When an O atom (bonded to 1 In, 1 Ga and 1 Zn; 2.58 Å from the defect) at an O vacancy (charge +2; the missing O was bonded to 1 Ga and 2 Zn; nearest metals Zn at 1.9 Å, Ga at 2.1 Å, Zn at 2.6 Å, Zn at 2.8 Å and Zn at 3.3 Å) in non-crystalline InGaZnO₄ is calculated with LAK on r²SCAN geometries (remark: such values missed their lab check; a learned potential made the glass), the electric quadrupole coupling constant C_Q of the O-17 nucleus is 4.01 MHz.